First-principles data

## rhombohedral Y$_2$Ta$_3$S$_6$ [R32, #155]
PET-MAD-S 1.6 (machine-learned potential) results
bulk elastic modulus: 112 GPa

## trigonal ZrTi$_2$Se$_5$Te [P3m1, #156], -1.5% biaxial strain in the (0001) plane
hybrid DFT (HSE06) results
computed E$_{gap}$: 0.00 eV

## orthorhombic AuC$_4$P$_3$ [Ima2, #46]
HSE06+D3(BJ) results
D(E) averaged from about 0.4 eV below to about 0.4 eV above E$_F$: 0.089 states/eV per atom

## cubic CdUSr$_2$O$_6$ [Fm$\bar{3}$m, #225]
hybrid DFT (HSE06) results
computed lowest direct band-gap energy E$_{dir}$: 3.712 eV

## Ag2SnSSe2 [Cmc21]
rMGGAC results
computed E$_{gap}$: 0.65 eV

## WOs2Ni [P4/mmm]
DFT (r2SCAN) results
ΔE$_f$: 0.03 eV/atom

## CaLaY2Te4 [P2/m]
PET-OMAD-S (machine-learned potential) results
bulk elastic modulus: 59 GPa

## rhombohedral Ga$_3$N$_2$P [R3, #146]
DFT (PBEsol) results
ΔE$_f$: -0.33 eV/atom

## cubic CdCoRhTi [F$\bar{4}$3m, #216]
DFT (r2SCAN) results
D(E) averaged from about 0.2 eV below to about 0.2 eV above E$_F$: 0.256 states/eV per atom
Fermi-surface average of v$_F$: 3.461 10⁵ m/s
shear modulus (VRH average): 67.21 GPa
Young's modulus (Voigt–Reuss–Hill average): 179.8 GPa
single-crystal elastic constant C11: 255.9 GPa
single-crystal elastic constant C12: 148.8 GPa

## Hf2ZrGeO8 [Cmmm]
DFT (r2SCAN) results
bulk elastic modulus: 230 GPa

## orthorhombic AgNb$_3$Ta$_2$ [Cmmm, #65]
DFT (r2SCAN) results
calculated density: 11.60 g/cc
average nearest-neighbor distance ⟨d$_{NN}$⟩: 2.808 Å
unit cell dimension a: 4.677 Å
b-axis length: 13.56 Å
unit-cell parameter c: 3.377 Å
avg. NN distance at the Ag site (14 neighbors): 3.051 Å

## CaRh3Ge2 [P6/mmm]
HISS results
volume per atom: 16.8 A^3/atom

## tetragonal CuF$_2$ [I4/mmm, #139]
DFT (PBEsol) results
remark: not the ground state
net spin moment: 0.00 μ_B/atom

## cubic MoK$_2$O$_4$ [Fd$\bar{3}$m, #227], on the lattice of Ag2MoO4
hybrid DFT (HSE06) results
computed E$_{gap}$: 6.45 eV

## Bi2Sb4O8BrCl [I4/mmm], on the lattice of In2Sb4O8BrCl
SevenNet-l3i5 (machine-learned potential) results
single-crystal elastic constant C44: 23.93 GPa
Hill-averaged Poisson ratio: 0.320
v$_L$ (polycrystal): 4.175 km s⁻¹
polycrystalline shear wave velocity: 2.146 km s⁻¹
elastic Debye temperature θ$_D$: 283.3 K

## trigonal VW$_3$S$_6$Se$_2$ [P3m1, #156]
DFT (PBEsol) results
D(E) averaged from about 0.4 eV below to about 0.4 eV above E$_F$: 0.145 states/eV per atom
spin polarization around the Fermi energy: -22.07 %
maximum site-projected spin moment: 1.012 μ_B

## monoclinic TiZrHfN$_3$ [Cm, #8]
LAK results
D(E) averaged from about 0.4 eV below to about 0.4 eV above E$_F$: 0.342 states/eV per atom

## monoclinic HfSn$_3$SSe$_7$ [Cm, #8]
rVV10 results
minimum optical phonon frequency ω$_{min}$ at the Γ point (imaginary modes negative): 21.91 cm-1

## rhombohedral HgCd$_5$SSe$_5$ [R3, #146]
PET-MAD-S 1.6 (machine-learned potential) results
remark: without LO-TO splitting
highest-frequency Γ mode without LO–TO splitting: 256 cm-1

## AlZr4In5 [P4/mmm]
hybrid DFT (HSE06) results
computed E$_{gap}$: 0.00 eV

## rhombohedral ZrTaSn$_2$O$_6$ [R3m, #160]
MACE-MPA-0 (machine-learned potential) results
shear modulus (VRH average): 30.53 GPa
Young's modulus (Voigt–Reuss–Hill average): 82.63 GPa
Hill-averaged Poisson ratio: 0.353
v$_L$ (polycrystal): 4.455 km s⁻¹
polycrystalline shear wave velocity: 2.121 km s⁻¹
elastic Debye temperature θ$_D$: 289.2 K

## rhombohedral Ga$_2$InB$_2$Sb$_5$ [R3m, #160]
MACE-MPA-0 (machine-learned potential) results
shear modulus (VRH average): 22.41 GPa
Young's modulus (Voigt–Reuss–Hill average): 59.08 GPa
single-crystal elastic constant C11: 76.80 GPa
single-crystal elastic constant C12: 32.40 GPa
single-crystal elastic constant C13: 41.15 GPa
single-crystal elastic constant C33: 116.8 GPa

## Lu2SiSe [R-3m]
DFT (r2SCAN) results
ΔE$_f$: -1.39 eV/atom

## CuAgCrO4 [I-4]
DFT (PBEsol) results
electron effective mass: 0.59 mₑ

## orthorhombic SnFeAgSe$_4$ [Imma, #74], +1% biaxial strain in the (001) plane
hybrid DFT (HSE06) results
net spin moment: 0.14 μ_B/atom

## rhombohedral SbCr$_2$AlO$_6$ [R3, #146]
DFT (PBEsol) results
volume per atom: 10.4 A^3/atom

## trigonal W$_3$NbS$_7$Se [P3m1, #156]
GFN1-xTB (tight binding) results
D(E) averaged from about 0.4 eV below to about 0.4 eV above E$_F$: 0.298 states/eV per atom

## SrPdBr6 [R-3]
hybrid DFT (HSE06) results
remark: doubtful: two programs disagree under PBEsol
Hill-averaged Poisson ratio: 0.316
v$_L$ (polycrystal): 2.618 km s⁻¹

## triclinic WNbB$_2$ [P1, #1], P1 order with 60% unlike pairs
PET-OMAD-S (machine-learned potential) results
volume per atom: 10.7 A^3/atom

## tetragonal OsRb$_3$Se$_4$ [I4/mmm, #139]
DFT (PBEsol) results
calculated density: 5.200 g/cc
average nearest-neighbor distance ⟨d$_{NN}$⟩: 2.789 Å
unit cell dimension a: 8.256 Å
unit-cell parameter c: 7.145 Å
average distance from the Se site to the atoms in its nearest-neighbour shell: 2.386 Å

## CdHg4SeTe4 [Imm2]
r2SCANh results
volume per atom: 33.8 A^3/atom

## tetragonal Al$_8$Fe$_4$Hf [I4/mmm, #139], at 5 GPa
DFT (r2SCAN) results
D(E) averaged from about 0.4 eV below to about 0.4 eV above E$_F$: 0.416 states/eV per atom
spin polarization around the Fermi energy: -23.88 %
maximum site-projected spin moment: 1.748 μ_B